DFT results

Within ωB97M-V/SMD//B3LYP-D4, the oxidation of SiF3–GeH3 (SiGe model cluster) at the Si–Ge bond by CH3COOOH(aq) (stepwise oxidation mechanism, 3 additional explicit waters, etchant concentration 1 mol/L) (remark: this method missed its lab check) is found to have an electronic energy of the reactant complex relative to the separated reactants of -28.9 kJ/mol, an electronic energy of the first transition state relative to the separated reactants (Si-O forms and H transfer) of -17.2 kJ/mol, an electronic energy of the intermediate relative to the separated reactants (adduct) of -34.0 kJ/mol, an electronic energy of the second transition state relative to the separated reactants (Ge-O forms, Si-Ge breaks, O-O breaks and H transfer) of -5.4 kJ/mol and an electronic energy of the product complex relative to the separated reactants of -523.4 kJ/mol.
aqueous-phase scission of the silicon–oxygen bond in Si(OSiH3)2Cl-OSiH3 (a molecular model for SiO2) by the F⁻ ion (with 3 extra explicit water molecules and 1 M etchant, via an associative route) was studied in ωB97M-V/SMD//B3LYP-D4 (remark: this method missed its lab check), where its electronic energy of the reactant complex relative to the separated reactants equals -44.6 kJ/mol, its electronic energy of the first transition state relative to the separated reactants (Si-F forms) equals -49.5 kJ/mol, its electronic energy of the intermediate relative to the separated reactants (adduct) equals -83.9 kJ/mol, its electronic energy of the second transition state relative to the separated reactants (Si-O breaks) equals 7.3 kJ/mol and its electronic energy of the product complex relative to the separated reactants equals -72.8 kJ/mol.
attack of H2O2 on the oxidized hafnium nitride surface model Hf(OH)3-NH2 in water that cleaves Hf–N and leaves O–O intact (pathway with the entering group first bound to the metal, at 1 M etchant with 3 more explicit waters) was studied in ωB97M-V/SMD//B3LYP-D4 (remark: this method missed its lab check; includes the metal's uptake of water; the metal may hold too few waters), where its electronic energy of the reactant complex relative to the separated reactants equals -186.3 kJ/mol, its electronic energy of the first transition state relative to the separated reactants (Hf-O forms) equals -150.9 kJ/mol, its electronic energy of the first intermediate relative to the separated reactants (with the bond whole and a new group other than water on the metal) equals -172.1 kJ/mol, its electronic energy of the second transition state relative to the separated reactants (2 H transfers) equals -137.2 kJ/mol, its electronic energy of the second intermediate relative to the separated reactants (with the bond whole and a new group other than water on the metal) equals -197.5 kJ/mol and its electronic energy of the third transition state relative to the separated reactants (Hf-O forms and 2 H transfers) equals -164.4 kJ/mol.
the aqueous cleavage of the In-O bond of [In(OH)3-OSi(OH)3]⁻ (a cluster model of a silicate of In) by HCl (3 further explicit waters, etchant at 1 mol/L, its parts already together, a path on which the metal first binds the new group) was studied in ωB97M-V/SMD//B3LYP-D4 (remark: this method missed its lab check; includes the metal's uptake of water; the metal may hold too few waters; forms with a further bridge, which can be much lower, were left out), where its electronic energy of the reactant complex relative to the separated reactants equals -129.1 kJ/mol, its electronic energy of the first transition state relative to the separated reactants (In-Cl forms) equals -122.5 kJ/mol, its electronic energy of the first intermediate relative to the separated reactants (with the bond whole and a new group other than water on the metal) equals -149.4 kJ/mol, its electronic energy of the second transition state relative to the separated reactants (2 H transfers) equals -104.6 kJ/mol, its electronic energy of the second intermediate relative to the separated reactants (with the bond whole and a new group other than water on the metal) equals -130.5 kJ/mol and its electronic energy of the third transition state relative to the separated reactants (In-O breaks) equals -124.6 kJ/mol.